Within r²SCAN (VASP, relaxed), Se_Ge at the a-Ti₀.₅₀(Si,Ge)0.50/Si₀.₅Ge₀.₅ contact (plane 5, site 8, 1 Ge + 3 Si neighbours, wide sample 3) is found to have an E_seg (bulk → site) of -0.6 eV, a Φ_Bn shift of -0.551 eV and an extra volume due to the impurity atom of 4.92 Å³.
Ga for Si in plane 1 (site 3, with 1 Ti and 3 Si as neighbours) at a contact of amorphous Ti0.33Si0.67 on Si, sample 4 was studied in r²SCAN (our DFT code, on VASP's structure), where its E_seg (bulk → site) equals -0.94 eV and its Φ_Bn shift equals 0.150 eV.
Within HSE06 with spin–orbit coupling, the indium dopant replacing silicon at film site 1, next to 6 Ti and 2 Si atoms, in sample 11 of an amorphous Ti₀.₅₀Si₀.₅₀ contact to silicon is found to have an E_seg (bulk → site) of -0.82 eV and a Φ_Bn shift of 0.031 eV.
the Ga-doped a-Ti₀.₃₃(Si,Ge)0.67/Si₀.₅Ge₀.₅ contact (sample 2, dopant on Ge site 3 in plane 2, with 2 Ge and 2 Si neighbors) was studied in HSE06 with spin–orbit coupling, where its E_seg (bulk → site) equals -0.24 eV and its Φ_Bn shift equals 0.244 eV.
Within HSE06 with spin–orbit coupling, Sb at film void site 1 (neighbors Hf ×5, Si ×5) in a-Hf₀.₅₀Si₀.₅₀/Si contact stack sample #2 is found to have an E_seg (bulk → site) of 0.05 eV and a Φ_Bn shift of -0.05 eV.
the Sn-doped a-Ni₀.₅₀(Si,Ge)0.50/Si₀.₅Ge₀.₅ contact (sample 2, dopant on Ge site 4 in plane 2, with 2 Ge and 2 Si neighbors) was studied in HSE06 with spin–orbit coupling, where its E_seg (bulk → site) equals -0.05 eV and its Φ_Bn shift equals -0.021 eV.
Within r²SCAN (VASP, relaxed, force limit: 0.04, spin orbit: False), Sn substituting for Si in atomic layer 1 of the interface between amorphous Ti₀.₅₀Si₀.₅₀ and Si (site 1, coordinated by 3 Ti and 3 Si, sample 7) is found to have an E_seg (bulk → site) of -0.46 eV, a Φ_Bn shift of -0.039 eV and an extra volume due to the impurity atom of 8.11 Å³.
Within r²SCAN (our DFT code, on VASP's structure, spin orbit: False), Sn for Si in plane 3 (site 1, with 4 Si as neighbours) at a contact of amorphous Mo0.33Si0.67 on Si, sample 2 is found to have an E_seg (bulk → site) of 0.08 eV and a Φ_Bn shift of -0.015 eV.
Within r²SCAN (VASP, relaxed), silicon contacted by amorphous Ti₀.₅₀Si₀.₅₀ (sample 5) with B in place of Si at site 1 of plane 5 (4 neighboring Si atoms) is found to have an E_seg (bulk → site) of -0.58 eV, a Φ_Bn shift of 0.863 eV and an extra volume due to the impurity atom of -11.2 Å³.
As for Ge in the film (site 6, with 5 Ti and 2 Si as neighbours) at a contact of amorphous Ti0.50(Si,Ge)0.50 on Si0.5Ge0.5, sample 6 was studied in r²SCAN (VASP, unrelaxed, k points: 2), where its E_seg (bulk → site) equals -1.10 eV and its Φ_Bn shift equals -0.013 eV.
the selenium dopant replacing germanium at film site 7, next to 4 Ti and 1 Ge atoms, in sample 2 of an amorphous Ti₀.₅₀Ge₀.₅₀ contact to germanium was studied in r²SCAN (our DFT code, on VASP's structure), where its E_seg (bulk → site) equals -2.78 eV and its Φ_Bn shift equals 0.021 eV.
silicon contacted by amorphous Ti₀.₅₀Si₀.₅₀ (sample 14) with Al in place of Si at site 1 of plane 4 (4 neighboring Si atoms) was studied in r²SCAN (VASP, relaxed, k points: 4), where its E_seg (bulk → site) equals -0.85 eV, its Φ_Bn shift equals 0.517 eV and its extra volume due to the impurity atom equals -2.53 Å³.
the P-for-Si substitution in layer 3 of a-Ti₀.₅₀(Si,Ge)0.50/Si₀.₅Ge₀.₅ interface sample 7 (site 1, NN: 3 Ge + 1 Si) was studied in r²SCAN (VASP, relaxed), where its E_seg (bulk → site) equals -0.55 eV, its Φ_Bn shift equals -0.870 eV and its extra volume due to the impurity atom equals -0.101 Å³.
Within r²SCAN (our DFT code, on VASP's structure), the Sn-for-Si substitution in layer 4 of a-Ti₀.₅₀(Si,Ge)0.50/Si₀.₅Ge₀.₅ interface sample 13 (site 1, NN: 2 Ge + 2 Si) is found to have an E_seg (bulk → site) of -0.04 eV and a Φ_Bn shift of -0.062 eV.
Within r²SCAN (VASP, relaxed), silicon contacted by amorphous Y₀.₃₃Si₀.₆₇ (sample 4) with B in place of Si at site 1 of plane 1 (4 neighboring Si atoms) is found to have an E_seg (bulk → site) of 0.03 eV, a Φ_Bn shift of 0.296 eV and an extra volume due to the impurity atom of -14.4 Å³.
Within r²SCAN (VASP, relaxed), substitutional In on Ge site 4, coordinated by 1 Ti, 1 Ge and 3 Si, in atomic layer 3 of the Si₀.₅Ge₀.₅/amorphous Ti₀.₃₃(Si,Ge)0.67 interface (sample 4) is found to have an E_seg (bulk → site) of -0.56 eV, a Φ_Bn shift of 0.437 eV and an extra volume due to the impurity atom of 6.50 Å³.
Se at film void site 2 (neighbors Ti ×2, Si ×6) in a-Ti₀.₅₀Si₀.₅₀/Si contact stack sample #1 was studied in HSE06 with spin–orbit coupling, where its E_seg (bulk → site) equals -2.13 eV and its Φ_Bn shift equals 0.05 eV.
Within HSE06 with spin–orbit coupling, S in a void of the film (site 1, with 1 Ti, 3 Ge and 3 Si as neighbours) at a contact of amorphous Ti0.50(Si,Ge)0.50 on Si0.5Ge0.5, wide sample 3 is found to have an E_seg (bulk → site) of -2.37 eV and a Φ_Bn shift of -0.07 eV.
Within HSE06 with spin–orbit coupling, the B-doped a-Ti₀.₆₂(Si,Ge)0.38/Si₀.₅Ge₀.₅ contact (sample 1, dopant on Ge site 2 in plane 2, with 2 Ge and 2 Si neighbors) is found to have an E_seg (bulk → site) of -0.35 eV and a Φ_Bn shift of 0.238 eV.
silicon contacted by amorphous Co₀.₅₀Si₀.₅₀ (sample 3) with B in place of Si at site 1 of plane 2 (4 neighboring Si atoms) was studied in HSE06 with spin–orbit coupling, where its E_seg (bulk → site) equals -0.4 eV and its Φ_Bn shift equals 0.390 eV.
Sb for Si in plane 1 (site 1, with 4 Si as neighbours) at a contact of amorphous Ni0.50Si0.50 on Si, sample 3 was studied in r²SCAN (our DFT code, on VASP's structure, k points: 4, spin orbit: False), where its E_seg (bulk → site) equals -1.10 eV and its Φ_Bn shift equals -0.314 eV.
Within HSE06 with spin–orbit coupling, silicon contacted by amorphous Ti₀.₃₃Si₀.₆₇ (sample 3) with P in place of Si at site 1 of plane 1 (4 neighboring Si atoms) is found to have an E_seg (bulk → site) of -0.79 eV and a Φ_Bn shift of -0.376 eV.
Within HSE06 with spin–orbit coupling, substitutional C on Ge site 6 (1 Ti, 1 Ge and 2 Si neighbors) in plane 1 of the amorphous Ti₀.₅₀(Si,Ge)0.50/Si₀.₅Ge₀.₅ contact (wide sample 6) is found to have an E_seg (bulk → site) of -0.62 eV and a Φ_Bn shift of -0.071 eV.
P for Si in plane 1 (site 3, with 4 Co and 2 Si as neighbours) at a contact of amorphous Co0.50Si0.50 on Si, sample 1 was studied in HSE06 (our DFT code, unrelaxed, k points: 2), where its E_seg (bulk → site) equals -0.8 eV and its Φ_Bn shift equals -0.02 eV.
silicon contacted by amorphous Pt₀.₅₀Si₀.₅₀ (sample 2) with P in place of Si at site 4 of plane 2 (4 neighboring Si atoms) was studied in r²SCAN (VASP, unrelaxed), where its E_seg (bulk → site) equals -0.82 eV and its Φ_Bn shift equals -0.465 eV.
Within r²SCAN (our DFT code, on VASP's structure), the S_Si impurity at film site 1 in wide sample 4 of the Si/a-Ti₀.₅₀Si₀.₅₀ interface (local coordination 2 Ti + 4 Si) is found to have an E_seg (bulk → site) of -3.04 eV and a Φ_Bn shift of 0.088 eV.
As for Si in plane 4 (site 1, with 4 Si as neighbours) at a contact of amorphous Ti0.50Si0.50 on Si, sample 14 was studied in r²SCAN (VASP, unrelaxed, k points: 4), where its E_seg (bulk → site) equals -0.3 eV and its Φ_Bn shift equals -0.499 eV.
interstitial C in an amorphous Ti₀.₆₂Si₀.₃₈ contact film on Si (site 1, coordinated to 3 Ti, sample 2) was studied in HSE06 with spin–orbit coupling, where its E_seg (bulk → site) equals -1.25 eV and its Φ_Bn shift equals -0.01 eV.
Within r²SCAN (VASP, relaxed), the Al-doped a-Ti₀.₅₀(Si,Ge)0.50/Si₀.₅Ge₀.₅ contact (sample 4, dopant on Ge site 3 in plane 5, with 1 Ge and 3 Si neighbors) is found to have an E_seg (bulk → site) of -0.22 eV, a Φ_Bn shift of 0.760 eV and an extra volume due to the impurity atom of -1.16 Å³.
silicon contacted by amorphous Pt₀.₅₀Si₀.₅₀ (sample 2) with B in place of Si at site 4 of plane 2 (4 neighboring Si atoms) was studied in HSE06 with spin–orbit coupling, where its E_seg (bulk → site) equals -0.4 eV and its Φ_Bn shift equals 0.229 eV.
Within HSE06 (VASP, unrelaxed, k points: 2, spin orbit: False), Sb for Si in plane 3 (site 4, with 4 Si as neighbours) at a contact of amorphous Ti0.50Si0.50 on Si, sample 14 is found to have an E_seg (bulk → site) of -0.7 eV and a Φ_Bn shift of -0.350 eV.
Within r²SCAN (our DFT code, on VASP's structure, spin orbit: False), silicon contacted by amorphous Ni₀.₅₀Si₀.₅₀ (sample 4) with Sn in place of Si at site 3 of plane 3 (4 neighboring Si atoms) is found to have an E_seg (bulk → site) of -0.16 eV and a Φ_Bn shift of -0.017 eV.